Relaxed structures from a DFT study of these cases:
- Mo(CO)6 adsorbed on a full inhibitor layer of benzenethiol (bound by PhSH → C6H5S* + ½ H2; 2.0 per nm²) on bare Mo(110)
- the reaction [C6H5S]* + Mo(CO)6 → [C6H5S]Mo(CO)5* + CO at a full inhibitor layer of benzenethiol (bound by PhSH → C6H5S* + ½ H2; 2.0 per nm²) on bare Mo(110)
- Mo(CO)6 adsorbed on a full inhibitor layer of benzenethiol (bound by PhSH → C6H5S* + ½ H2; 2.0 per nm²), less one molecule per cell, on bare Mo(110)

They can include metastable forms and reference structures, such as a clean host or a free molecule. Learned potentials proposed many of the starting structures, and made any amorphous part.

A slab (C18H10Mo89O6S2), relaxed in r2SCAN+rVV10 with the first 44 atoms held:
125
Lattice="12.9631 0 0 -6.1003 11.8623 0 0 0 27.5" pbc="T T F"
Mo 6.482 0 6
Mo 9.15 0.539 6
Mo 11.819 1.078 6
Mo 1.525 1.618 6
Mo 4.194 2.157 6
Mo 6.863 2.696 6
Mo 9.532 3.235 6
Mo -0.762 3.774 6
Mo 1.906 4.314 6
Mo 4.575 4.853 6
Mo 7.244 5.392 6
Mo -3.05 5.931 6
Mo -0.381 6.47 6
Mo 2.288 7.01 6
Mo 4.957 7.549 6
Mo 7.625 8.088 6
Mo -2.669 8.627 6
Mo 0 9.166 6
Mo 2.669 9.706 6
Mo 5.338 10.245 6
Mo -4.957 10.784 6
Mo -2.288 11.323 6
Mo 0 0 8.223
Mo 2.669 0.539 8.223
Mo 5.338 1.078 8.223
Mo 8.007 1.618 8.223
Mo 10.676 2.157 8.223
Mo 0.381 2.696 8.223
Mo 3.05 3.235 8.223
Mo 5.719 3.774 8.223
Mo 8.388 4.314 8.223
Mo -1.906 4.853 8.223
Mo 0.763 5.392 8.223
Mo 3.431 5.931 8.223
Mo 6.1 6.47 8.223
Mo 8.769 7.01 8.223
Mo -1.525 7.549 8.223
Mo 1.144 8.088 8.223
Mo 3.813 8.627 8.223
Mo 6.482 9.166 8.223
Mo -3.813 9.706 8.223
Mo -1.144 10.245 8.223
Mo 1.525 10.784 8.223
Mo 4.194 11.323 8.223
Mo 6.493 0.016 10.428
Mo 9.111 0.561 10.424
Mo 4.2 2.145 10.432
Mo 6.83 2.729 10.424
Mo -0.369 6.475 10.43
Mo 4.943 7.549 10.445
Mo 7.648 8.079 10.423
Mo -2.666 8.628 10.432
Mo 5.35 10.213 10.432
Mo -4.967 10.774 10.44
Mo 11.818 1.079 10.466
Mo 1.511 1.61 10.473
Mo 9.537 3.226 10.452
Mo -0.757 3.765 10.489
Mo 1.898 4.329 10.465
Mo 4.564 4.855 10.471
Mo 7.251 5.399 10.456
Mo -3.013 5.917 10.461
Mo 2.293 7.016 10.466
Mo 0.014 9.185 10.492
Mo 2.674 9.712 10.526
Mo -2.273 11.321 10.471
Mo 4.231 11.419 12.542
Mo 2.603 0.443 12.586
Mo 5.348 1.108 12.627
Mo 7.936 1.688 12.574
Mo 0.317 2.585 12.641
Mo 3.064 3.204 12.616
Mo 5.693 3.825 12.581
Mo 8.325 4.354 12.594
Mo -1.91 4.829 12.597
Mo 6.081 6.523 12.621
Mo 8.774 7.021 12.634
Mo 1.082 8.032 12.625
Mo 6.493 9.169 12.556
Mo -1.068 10.27 12.592
Mo 10.64 2.23 12.714
Mo 0.835 5.333 12.712
Mo 3.482 5.997 12.746
Mo -1.522 7.523 12.661
Mo -3.735 9.672 12.667
Mo -6.04 11.85 12.708
Mo 3.808 8.672 12.824
Mo 1.519 10.864 12.82
C 9.002 0.441 14.015
C 5.205 10.174 13.992
C 2.051 9.123 14.206
O 9.157 1.743 14.327
O 6.486 10.417 14.324
S 3.698 1.369 14.542
S 7.649 5.811 14.52
C 1.675 3.335 14.614
C 4.028 4.124 14.645
C -2.024 9.055 14.643
C -2.637 6.662 14.737
O 1.114 8.406 14.72
C 3.089 3.047 14.757
C 8.935 7.047 14.798
H 0.988 2.505 14.86
H 5.077 3.885 14.888
C 1.196 4.691 14.882
C 3.58 5.486 14.913
C -1.634 7.669 14.859
C 8.571 8.429 14.867
C -3.405 9.452 14.893
H -1.255 9.795 14.917
H -2.391 5.634 15.023
C 2.171 5.729 14.983
Mo 3.404 10.518 15.109
H 7.557 8.671 15.159
H -0.678 7.439 15.304
H 0.264 4.809 15.425
H 4.246 6.165 15.431
H 1.855 6.681 15.385
H -3.627 10.399 15.369
C 4.545 11.835 16.183
C 4.085 9.016 16.308
C 1.826 10.918 16.356
O 11.281 0.722 16.766
O 4.52 8.176 16.956
O 0.929 11.13 17.033

A slab (C18H10Mo89O6S2), relaxed in r2SCAN+rVV10 with the first 44 atoms held:
125
Lattice="12.9631 0 0 -6.1003 11.8623 0 0 0 27.5" pbc="T T F"
Mo 6.482 0 6
Mo 9.15 0.539 6
Mo 11.819 1.078 6
Mo 1.525 1.618 6
Mo 4.194 2.157 6
Mo 6.863 2.696 6
Mo 9.532 3.235 6
Mo -0.762 3.774 6
Mo 1.906 4.314 6
Mo 4.575 4.853 6
Mo 7.244 5.392 6
Mo -3.05 5.931 6
Mo -0.381 6.47 6
Mo 2.288 7.01 6
Mo 4.957 7.549 6
Mo 7.625 8.088 6
Mo -2.669 8.627 6
Mo 0 9.166 6
Mo 2.669 9.706 6
Mo 5.338 10.245 6
Mo -4.957 10.784 6
Mo -2.288 11.323 6
Mo 0 0 8.223
Mo 2.669 0.539 8.223
Mo 5.338 1.078 8.223
Mo 8.007 1.618 8.223
Mo 10.676 2.157 8.223
Mo 0.381 2.696 8.223
Mo 3.05 3.235 8.223
Mo 5.719 3.774 8.223
Mo 8.388 4.314 8.223
Mo -1.906 4.853 8.223
Mo 0.763 5.392 8.223
Mo 3.431 5.931 8.223
Mo 6.1 6.47 8.223
Mo 8.769 7.01 8.223
Mo -1.525 7.549 8.223
Mo 1.144 8.088 8.223
Mo 3.813 8.627 8.223
Mo 6.482 9.166 8.223
Mo -3.813 9.706 8.223
Mo -1.144 10.245 8.223
Mo 1.525 10.784 8.223
Mo 4.194 11.323 8.223
Mo 6.484 0.04 10.417
Mo 9.162 0.525 10.434
Mo 11.812 1.059 10.45
Mo 4.183 2.146 10.45
Mo 6.838 2.721 10.442
Mo 9.501 3.229 10.419
Mo 4.949 7.525 10.431
Mo -2.649 8.633 10.439
Mo 5.366 10.213 10.428
Mo -4.947 10.771 10.4
Mo 1.502 1.617 10.494
Mo -0.783 3.771 10.498
Mo 1.878 4.319 10.465
Mo 4.562 4.839 10.454
Mo 7.255 5.407 10.46
Mo -3.016 5.93 10.472
Mo -0.365 6.485 10.451
Mo 2.264 7.021 10.502
Mo 7.636 8.092 10.455
Mo 0.017 9.181 10.497
Mo 2.681 9.7 10.458
Mo -2.273 11.328 10.471
Mo 2.639 0.492 12.602
Mo 10.57 2.184 12.628
Mo 5.714 3.824 12.572
Mo 8.375 4.351 12.644
Mo -1.902 4.844 12.592
Mo 6.092 6.472 12.621
Mo 8.807 7.022 12.637
Mo 3.865 8.65 12.625
Mo 6.499 9.166 12.562
Mo -1.098 10.276 12.619
Mo 1.463 10.898 12.617
Mo 6.848 11.827 12.622
Mo 5.259 1.12 12.682
Mo 7.892 1.716 12.683
Mo 0.327 2.617 12.701
Mo 3.022 3.251 12.657
Mo 0.788 5.364 12.7
Mo 3.489 5.909 12.704
Mo -1.463 7.584 12.696
Mo 1.205 8.073 12.723
Mo -3.798 9.74 12.671
Mo 4.264 11.246 12.663
C 11.387 0.893 14.011
C 2.774 10.096 13.982
C 7.098 2.534 14.323
O -0.296 1.032 14.417
O 2.661 8.798 14.372
S 7.655 5.897 14.522
S 3.616 1.525 14.611
C -2.103 9.216 14.635
C 1.585 3.482 14.688
C 3.005 3.226 14.807
C 3.906 4.331 14.766
C -2.678 6.826 14.802
C 8.889 7.188 14.789
C 8.481 8.574 14.8
Mo 9.395 0.261 14.883
C 1.072 4.835 14.898
C 3.423 5.694 14.901
C 1.994 5.924 14.893
C -1.674 7.84 14.889
C -3.492 9.598 14.876
H -1.364 9.984 14.924
H 0.934 2.667 15.013
H 4.942 4.147 15.032
H -2.44 5.806 15.111
H 7.462 8.795 15.121
H 1.663 6.883 15.277
O 6.71 2.926 15.369
H 0.127 4.95 15.416
H 4.06 6.43 15.379
H -0.762 7.652 15.443
H -3.722 10.536 15.364
C 9.67 2.018 15.869
C 1.538 11.78 15.853
C 4.338 11.09 16.221
O 9.856 2.996 16.441
O 0.567 11.56 16.424
O 4.999 10.435 16.896

A slab (C18H10Mo89O6S2), relaxed in r2SCAN+rVV10 with the first 44 atoms held:
125
Lattice="12.9631 0 0 -6.1003 11.8623 0 0 0 27.5" pbc="T T F"
Mo 6.482 0 6
Mo 9.15 0.539 6
Mo 11.819 1.078 6
Mo 1.525 1.618 6
Mo 4.194 2.157 6
Mo 6.863 2.696 6
Mo 9.532 3.235 6
Mo -0.762 3.774 6
Mo 1.906 4.314 6
Mo 4.575 4.853 6
Mo 7.244 5.392 6
Mo -3.05 5.931 6
Mo -0.381 6.47 6
Mo 2.288 7.01 6
Mo 4.957 7.549 6
Mo 7.625 8.088 6
Mo -2.669 8.627 6
Mo 0 9.166 6
Mo 2.669 9.706 6
Mo 5.338 10.245 6
Mo -4.957 10.784 6
Mo -2.288 11.323 6
Mo 0 0 8.223
Mo 2.669 0.539 8.223
Mo 5.338 1.078 8.223
Mo 8.007 1.618 8.223
Mo 10.676 2.157 8.223
Mo 0.381 2.696 8.223
Mo 3.05 3.235 8.223
Mo 5.719 3.774 8.223
Mo 8.388 4.314 8.223
Mo -1.906 4.853 8.223
Mo 0.763 5.392 8.223
Mo 3.431 5.931 8.223
Mo 6.1 6.47 8.223
Mo 8.769 7.01 8.223
Mo -1.525 7.549 8.223
Mo 1.144 8.088 8.223
Mo 3.813 8.627 8.223
Mo 6.482 9.166 8.223
Mo -3.813 9.706 8.223
Mo -1.144 10.245 8.223
Mo 1.525 10.784 8.223
Mo 4.194 11.323 8.223
Mo 6.463 0.03 10.383
Mo 11.816 1.048 10.445
Mo 4.19 2.152 10.432
Mo 6.845 2.728 10.448
Mo 1.894 4.334 10.438
Mo 4.563 4.847 10.445
Mo -0.37 6.483 10.445
Mo 4.939 7.539 10.429
Mo -2.655 8.618 10.441
Mo 5.357 10.225 10.443
Mo -4.951 10.768 10.401
Mo 9.144 0.556 10.5
Mo 1.516 1.609 10.463
Mo 9.51 3.227 10.451
Mo -0.787 3.765 10.509
Mo 7.25 5.417 10.45
Mo -3.024 5.908 10.503
Mo 2.266 7.027 10.502
Mo 7.635 8.095 10.452
Mo 0.014 9.175 10.508
Mo 2.673 9.71 10.461
Mo -2.283 11.317 10.466
Mo 6.479 9.158 12.548
Mo 2.619 0.479 12.587
Mo 5.267 1.123 12.64
Mo 7.872 1.673 12.624
Mo 0.434 2.691 12.566
Mo 3.047 3.247 12.637
Mo 5.72 3.836 12.555
Mo -1.867 4.847 12.614
Mo 6.095 6.466 12.594
Mo 8.789 7.022 12.646
Mo 3.856 8.639 12.65
Mo -1.117 10.283 12.617
Mo 1.416 10.909 12.631
Mo 4.204 11.21 12.642
Mo 8.337 4.32 12.729
Mo 0.792 5.383 12.701
Mo 3.494 5.924 12.709
Mo -1.492 7.551 12.71
Mo 1.181 8.068 12.712
Mo -3.793 9.729 12.668
Mo -6.083 11.853 12.662
Mo 10.76 2.024 12.789
C 2.694 10.081 13.943
C 9.093 2.571 14.045
C 11.522 0.681 14.165
O 9.954 3.625 14.181
O 2.62 8.812 14.401
S 3.659 1.479 14.569
C 1.608 3.417 14.628
S 7.571 5.96 14.566
C -2.175 9.272 14.631
O 12.59 0.249 14.744
C 3.939 4.265 14.719
C 3.03 3.163 14.782
C 8.822 7.243 14.796
C 8.411 8.631 14.784
Mo 9.324 0.469 14.924
H 0.948 2.581 14.905
C 1.098 4.767 14.879
C 3.459 5.629 14.896
C 2.028 5.85 14.916
C -2.745 6.884 14.86
C -1.743 7.9 14.905
C -3.563 9.653 14.876
H -1.436 10.046 14.908
H 4.985 4.064 14.97
H 7.387 8.856 15.09
H -2.503 5.883 15.206
H 1.697 6.801 15.316
H -3.804 10.599 15.342
H 0.155 4.872 15.403
H 4.096 6.354 15.389
H -0.828 7.726 15.459
C 7.513 0.239 15.787
C 3.99 10.865 16.063
O 6.514 0.077 16.332
C 10.006 1.744 16.318
O 4.485 10.047 16.695
O 10.414 2.472 17.102

A slab (C18H10Mo89O6S2), relaxed in r2SCAN+rVV10 with the first 44 atoms held:
125
Lattice="12.9631 0 0 -6.1003 11.8623 0 0 0 27.5" pbc="T T F"
Mo 6.482 0 6
Mo 9.15 0.539 6
Mo 11.819 1.078 6
Mo 1.525 1.618 6
Mo 4.194 2.157 6
Mo 6.863 2.696 6
Mo 9.532 3.235 6
Mo -0.762 3.774 6
Mo 1.906 4.314 6
Mo 4.575 4.853 6
Mo 7.244 5.392 6
Mo -3.05 5.931 6
Mo -0.381 6.47 6
Mo 2.288 7.01 6
Mo 4.957 7.549 6
Mo 7.625 8.088 6
Mo -2.669 8.627 6
Mo 0 9.166 6
Mo 2.669 9.706 6
Mo 5.338 10.245 6
Mo -4.957 10.784 6
Mo -2.288 11.323 6
Mo 0 0 8.223
Mo 2.669 0.539 8.223
Mo 5.338 1.078 8.223
Mo 8.007 1.618 8.223
Mo 10.676 2.157 8.223
Mo 0.381 2.696 8.223
Mo 3.05 3.235 8.223
Mo 5.719 3.774 8.223
Mo 8.388 4.314 8.223
Mo -1.906 4.853 8.223
Mo 0.763 5.392 8.223
Mo 3.431 5.931 8.223
Mo 6.1 6.47 8.223
Mo 8.769 7.01 8.223
Mo -1.525 7.549 8.223
Mo 1.144 8.088 8.223
Mo 3.813 8.627 8.223
Mo 6.482 9.166 8.223
Mo -3.813 9.706 8.223
Mo -1.144 10.245 8.223
Mo 1.525 10.784 8.223
Mo 4.194 11.323 8.223
Mo 6.493 0.016 10.427
Mo 9.111 0.563 10.426
Mo 4.199 2.145 10.432
Mo 6.83 2.729 10.424
Mo -0.369 6.476 10.43
Mo 4.942 7.548 10.446
Mo 7.648 8.079 10.423
Mo -2.666 8.628 10.432
Mo 5.35 10.212 10.432
Mo -4.967 10.774 10.44
Mo 11.818 1.078 10.466
Mo 1.511 1.61 10.472
Mo 9.538 3.227 10.452
Mo -0.757 3.766 10.489
Mo 1.899 4.329 10.466
Mo 4.564 4.855 10.471
Mo 7.251 5.399 10.456
Mo -3.013 5.917 10.461
Mo 2.293 7.016 10.466
Mo 0.014 9.185 10.491
Mo 2.674 9.712 10.526
Mo -2.273 11.321 10.471
Mo 4.229 11.42 12.541
Mo 2.601 0.442 12.586
Mo 5.349 1.107 12.627
Mo 7.936 1.688 12.572
Mo 0.318 2.585 12.641
Mo 3.065 3.203 12.617
Mo 5.693 3.825 12.581
Mo 8.327 4.353 12.592
Mo -1.908 4.83 12.597
Mo 6.081 6.521 12.62
Mo 8.774 7.021 12.633
Mo 1.082 8.033 12.624
Mo 6.493 9.169 12.554
Mo -1.07 10.272 12.591
Mo 10.642 2.23 12.715
Mo 0.836 5.333 12.713
Mo 3.481 5.998 12.746
Mo -1.522 7.521 12.66
Mo -3.733 9.671 12.668
Mo -6.041 11.849 12.708
Mo 3.81 8.672 12.828
Mo 1.518 10.86 12.815
C 9.013 0.452 14.007
C 5.196 10.161 13.994
C 2.037 9.135 14.206
O 9.157 1.752 14.329
O 6.478 10.413 14.321
S 3.698 1.369 14.54
S 7.649 5.81 14.519
C 1.676 3.337 14.614
C 4.031 4.122 14.648
C -2.034 9.063 14.641
C -2.639 6.667 14.739
O 1.112 8.407 14.722
C 3.09 3.047 14.759
C 8.931 7.049 14.798
H 0.988 2.507 14.86
H 5.079 3.882 14.89
C 1.199 4.692 14.885
C 3.584 5.486 14.911
C -1.639 7.678 14.858
C 8.564 8.43 14.868
C -3.416 9.455 14.894
H -1.267 9.806 14.915
H -2.39 5.641 15.028
C 2.174 5.731 14.982
Mo 3.395 10.525 15.107
H 7.549 8.668 15.158
H -0.684 7.453 15.307
H 0.269 4.811 15.431
H 4.25 6.165 15.429
H 1.859 6.682 15.383
H -3.64 10.402 15.37
C 4.577 11.81 16.178
C 3.993 9.007 16.332
C 1.82 11.016 16.321
O 11.338 0.675 16.762
O 4.368 8.153 16.998
O 0.926 11.301 16.975
